Simulation summary

Crystal	System	Method	Remark	Internal Si-H bond length of the adsorbate [Å]
SiH₄ adsorbed on the silicon-terminated (112) face of tetragonal MoSi₂ already covered with 6.5 bromine atoms per square nanometer	cell cross-section 1.24 nm^2	rev-vdW-DF2	the surface itself rearranges; the layer has a lower arrangement that the search missed	1.49